Calculated properties

TiN(100) (clean surface), reaction Ru(acac)2(CO)2 → C12H13O6Ru* + H* (by C-H scission, with the H going to the surface's N; Ru(acac)2(CO)2 = bis(acetylacetonato)dicarbonylruthenium) at a full inhibitor layer of bis(dimethylamino)dimethylsilane (bound by SiMe2(NMe2)2 → SiC4H12N* + C2H6N*; 1.1 per nm²), 1.78 nm² cell by r2SCAN+rVV10 => Bader charge of the reacting Ti atom at the transition state 1.85 e, Bader charge of the reacting N atom at the transition state -1.72 e, Bader charge of the reacting C atom at the transition state -0.32 e, Bader charge of the reacting H atom at the transition state 0.34 e